At the HSE06 level, Zr on Al's site in zinc-blende AlP (F-43m) (charge +1) (remark: from a small supercell, whose images affect the defect strongly) shows a distance from Zr to P (the 4 nearest P) of 2.51 Å and a stretching force constant between Zr and P (the 4 nearest P) of 9.1 eV/Å².
At the HSE06 level, Zr on the In site (Zr_In) in InP (charge +1) shows a distance from Zr to P (the 4 nearest P) of 2.54 Å and a stretching force constant between Zr and P (the 4 nearest P) of 7.5 eV/Å².